The Be-Si pair (Be_Al–Si_Al) in w-AlN (charge +1, spin 1/2, about Cs symmetry, nucleus: Al with 4 N at 1.87 to 1.89 Å, 1.89 Å from the atom with the most spin) was studied in HSE06 hybrid DFT, where its ²⁷Al quadrupolar coupling constant equals 4.40 MHz, its nuclear quadrupole coupling asymmetry η equals 0.03, its spin-up minus spin-down electron count in the atom's Voronoi cell equals 0.000 electrons, its s contribution to the site's PAW-sphere spin magnetisation equals -0.003 electrons, its p contribution to the site's PAW-sphere spin magnetisation equals -0.005 electrons and its d contribution to the site's PAW-sphere spin magnetisation equals 0.004 electrons.

Mn on Al's site in α-Al2O3 [R-3c] (charge -1, spin 5/2, about C3 symmetry, nucleus: Al with 6 O at 1.80 to 2.00 Å, 3.16 Å from the atom with the most spin, mean of 3 alike) was studied in DD-PBE0 on HSE06 geometries, where its ²⁷Al quadrupolar coupling constant equals -4.28 MHz and its spin-up minus spin-down electron count in the atom's Voronoi cell equals 0.002 electrons.